DFT results

Task: estimate the DFT (PBEsol) result for Zr4N3 [I4/mmm].
Answer: bulk elastic modulus 221 GPa

Q: What does DFT (PBEsol) give for Ca3ZnAl3Ge2 [P-62m]?
A: The bulk elastic modulus is 61 GPa.

Q: What does DFT (PBEsol) give for InCuHf$_2$ [I4/mmm]?
A: The bulk elastic modulus is 123 GPa.

Task: estimate the DFT (PBEsol) result for Sn6CuAg5 [R-3].
Answer: bulk elastic modulus 77 GPa

Task: estimate the DFT (PBEsol) result for ZnTiZr$_4$ [Cmmm].
Answer: bulk elastic modulus 101 GPa

Task: estimate the PET-MAD-S 1.6 (machine-learned potential) result for TiPtCu4 [F-43m].
Answer: bulk elastic modulus 159 GPa

Task: estimate the SevenNet-l3i5 (machine-learned potential) result for AuPdCs$_2$O$_4$ [Amm2].
Answer: bulk elastic modulus 28 GPa

Task: estimate the PET-OMat-S+D3(BJ) (machine-learned potential) result for MnMg$_4$STe$_4$ [I$\bar{4}$].
Answer: bulk elastic modulus 44 GPa

In experiments on AlCo (CsCl type, Pm-3m), the bulk modulus is 162 GPa.
Task: estimate the DFT (PBEsol) result for AlCo [P2$_1$3].
Answer: bulk elastic modulus 179 GPa

Q: What does MACE-MPA-0 (machine-learned potential) give for MoScCa$_2$O$_6$ [C2/m]?
A: The bulk elastic modulus is 148 GPa.

Task: estimate the PET-MAD-S 1.6 (machine-learned potential) result for Cs$_4$H$_2$FBr [Pmmm].
Answer: bulk elastic modulus 13 GPa

Q: What does DFT (PBEsol) give for PdPt$_2$Sr$_6$ [P$\bar{3}$1m]?
A: The bulk elastic modulus is 30 GPa.

Task: estimate the PET-MAD-S 1.6 (machine-learned potential) result for AlGa$_3$Ag [P6$_3$mc].
Answer: bulk elastic modulus 70 GPa

Task: estimate the DFT (PBEsol) result for MgSc5Ir4 [P4/mmm].
Answer: bulk elastic modulus 103 GPa

Task: estimate the DFT (PBEsol) result for Ga$_4$Ni$_8$TaZrSc$_2$ [Imm2].
Answer: bulk elastic modulus 158 GPa

Q: What does DFT (PBEsol) give for ordered AlAs$_{0.5}$Sb$_{0.5}$ [I$\bar{4}$2d]?
A: The bulk elastic modulus is 62 GPa.